{"compound": "Mo3Se4", "space_group": "R-3", "system": "(2-1-13) surface", "method": "r²SCAN", "surface energy [J/m²]": 0.40}
{"compound": "Y2Ge", "space_group": "No. 189", "system": "non-spin-polarized", "method": "r²SCAN", "formation energy [eV per atom]": -0.72}
{"compound": "MnTi7F24", "space_group": "P-1", "method": "r2SCAN+U", "volume [Å³ per atom]": 14.1}
{"compound": "orthorhombic triiron boride", "system": "point defect F_i", "method": "r²SCAN", "binding energy of one added F atom [eV]": -0.39, "volume that one added F atom takes up [Å³]": 11.7, "change of the cell's net moment with one F atom added [μB]": 1.25}